Computed values

[hybrid DFT (HSE06)] HfSiO4 (hafnium orthosilicate) (I4_1/amd, tetragonal), P_Si–V_O, charge 0, spin 1/2, about Cs symmetry, nucleus: P with 3 O at 1.61 to 1.64 Å, part of the defect, 3.06 Å from the atom with the most spin (remark: this charge is never the stable one; the isotropic part lacks core polarization): principal ³¹P hyperfine value (smallest in size) = 1093 MHz, principal ³¹P hyperfine value (middle in size) = 1120 MHz, principal ³¹P hyperfine value (largest in size) = 1210 MHz
[hybrid DFT (HSE06)] zinc-blende gallium(III) phosphide (F-43m, cubic), Hg_Ga defect, charge 0, spin 1/2, about Cs symmetry, nucleus: P with 4 Ga at 2.35 to 2.37 Å, 3.76 Å from the atom with the most spin (remark: probably depends on the cell's size; sensitive to the k-mesh; the isotropic part lacks core polarization): principal ³¹P hyperfine value (smallest in size) = -0.97 MHz, principal ³¹P hyperfine value (middle in size) = -0.98 MHz, principal ³¹P hyperfine value (largest in size) = 38.1 MHz